Calculated properties

r2SCAN+rVV10 shifted to the HSE06 gap predicts that Na₄Dy₃ErSe₈ (space group R3̄m) (remark: 4f levels left out) has a calculated onset–gap separation (E_onset − E_gap) of 0.95 eV, a direct optical absorption onset E_onset at 10 μm⁻¹ of 3.65 eV, a direct-transition absorption coefficient α(589 nm) of 0.00 per μm and an ideal solar cell efficiency for a 0.5 μm thick absorber with direct absorption only of 0.8 %. r²SCAN predicts that CaGe₂ (space group P6₃mc) (remark: metallic, and in good metals electrons carry most of the heat) has a K/μ of 1.45, a longitudinal wave speed c_L of 5.01 km/s, a shear-wave speed c_s of 3.00 km/s, a mean sound velocity v_m of 3.32 km/s, a T_D of 345 K and a glass limit of κ_lat of 0.75 W/m·K. r²SCAN predicts that BaNd2FeS5 (space group I4/mcm) has a M_tot (excl. 4f) of 0.00 μB per formula unit. r2SCAN+rVV10 predicts that Ca₅Zn₂Bi₅ (space group C2/m) has a density of states at the Fermi level of 0.35 per eV per atom. r²SCAN predicts that RhPd₅ (space group P4/mmm) has an unscreened Drude plasma energy of 6.41 eV, a minimum Drude plasma frequency over polarization directions of 6.03 eV, an energy of the lowest-lying plasmon of 7.92 eV, a localised surface plasmon Q factor (−ε_1/ε_2) for 633 nm light of 0.85, a solar absorptance α_s (opaque) of 24 % and a fraction of daylight transmitted by a 10-nm-thick film of 19 %. r²SCAN gives Sc₂MgZrRh₄ (space group R3̄m) a reflectivity (450 nm) of 36 %, a reflectivity (550 nm) of 41 %, a reflectivity (633 nm) of 54 % and a reflectivity (650 nm) of 56 %. r²SCAN predicts that Co₂PdGa₃ (space group P4/mmm) has a site-averaged Co spin moment (incl. induced contributions) of 0.80 μ_B. r2SCAN+rVV10 gives RbKPoSe₄ (space group Cm) a Rb-site V_zz of -2.36 ×10²¹ V/m², an asymmetry parameter of the electric field gradient at Rb of 0.77, a magnitude of the Rb quadrupole coupling constant of 7.63 MHz, a highest Rb NQR frequency of 4.17 MHz, a K-site V_zz of -0.84 ×10²¹ V/m² and an asymmetry parameter of the electric field gradient at K of 0.71.